{"formula": "the reaction CCH2CHC* → CCHCHC* + H* on Ru(0001)", "xc": "optB88-vdW//rev-vdW-DF2", "remark": "not checked against measurements", "ΔrE for separately adsorbed species [eV]": -0.33}